First-principles data

TlPbI3 in Cmcm by r²SCAN+rVV10 → ΔHf -0.7 eV/atom
Pb₃Zr₂TiO₉ in Cm by r²SCAN (remark: signs depend on the cell's orientation) → piezoelectric stress constant (e31) -2.26 C m⁻², piezoelectric stress constant (e32) -0.05 C m⁻², piezoelectric stress constant (e33) 5.30 C m⁻², piezoelectric stress constant (e35) 1.01 C m⁻²
C12H18Mn3N4O18 in P-1 by HSE06 → ion-clamped dielectric constant 2.76, index of refraction 1.66, linear birefringence 0.284, reflectivity below the band gap 0.062, electronic polarizability volume 44.4 Å³ per formula unit
Bi₂InS₄F in C2/m by r²SCAN with spin–orbit coupling → undoped Seebeck coefficient at 900 K -167 μV/K
Ba₃TeS₂ in P3̄m1, CB electrons by HSE06 with spin–orbit coupling → Seebeck coefficient S at T = 900 K and doping concentration 1e+18 cm⁻³ -638 μV/K, Seebeck coefficient S at T = 900 K and doping concentration 1e+19 cm⁻³ -440 μV/K, Seebeck coefficient S at T = 900 K and doping concentration 1e+20 cm⁻³ -247 μV/K, Seebeck coefficient S at T = 900 K and doping concentration 1e+21 cm⁻³ -83 μV/K
AgP₃S₆ in P2/c, CB electrons by r²SCAN with spin–orbit coupling → Seebeck coefficient S at T = 900 K and doping concentration 1e+18 cm⁻³ -758 μV/K, Seebeck coefficient S at T = 900 K and doping concentration 1e+19 cm⁻³ -560 μV/K, Seebeck coefficient S at T = 900 K and doping concentration 1e+20 cm⁻³ -362 μV/K, Seebeck coefficient S at T = 900 K and doping concentration 1e+21 cm⁻³ -172 μV/K
Mg3ZnO4 in R-3m, electrons by HSE06 with spin–orbit coupling → Seebeck coefficient S at T = 600 K and doping concentration 1e+18 cm⁻³ -453 μV/K, Seebeck coefficient S at T = 600 K and doping concentration 1e+19 cm⁻³ -259 μV/K, Seebeck coefficient S at T = 600 K and doping concentration 1e+20 cm⁻³ -97 μV/K
LiLa₄CuO₈ in Cmmm by r²SCAN with spin–orbit coupling (remark: The undoped crystal's own electrons and holes change the coefficient by 10 μV/K or more up to 10¹⁹ per cm³ at 900 K, and the second set's often at heavier doping and lower temperature too. Those values hang on the gap, and on giving electrons and holes the same relaxation time. r2SCAN usually makes a gap too narrow. HSE06 gives these bands a gap of 2.64 eV) → intrinsic σ/τ along the a axis at 600 K 0.00020 ×10¹⁸ per Ω m s, intrinsic σ/τ along the a axis at 900 K 0.012 ×10¹⁸ per Ω m s, intrinsic b-axis conductivity normalised by the relaxation time τ at 600 K 0.00029 ×10¹⁸ per Ω m s, intrinsic b-axis conductivity normalised by the relaxation time τ at 900 K 0.014 ×10¹⁸ per Ω m s, undoped electrical conductivity over relaxation time along the c axis at 600 K 0.00020 ×10¹⁸ per Ω m s, undoped electrical conductivity over relaxation time along the c axis at 900 K 0.012 ×10¹⁸ per Ω m s